DFT results

RPBE predicts that a single Co adatom on Ag(100) (remark: the same calculation in r2SCAN+rVV10 missed its lab check on metal adatoms) has an adsorption energy relative to the free atom (negative = bound) of -2.159 eV. GGA-PBEsol predicts that a rhenium adatom on iridium (100) (remark: the same calculation in r2SCAN+rVV10 missed its lab check on metal adatoms) has an adsorption energy relative to the free atom (negative = bound) of -7.644 eV. RPBE predicts that a single Co adatom on Ru(0001) with Ag in a quarter of its top layer (remark: the same calculation in r2SCAN+rVV10 missed its lab check on metal adatoms; the added element's arrangement is assumed) has an adsorption energy relative to the free atom (negative = bound) of -3.742 eV.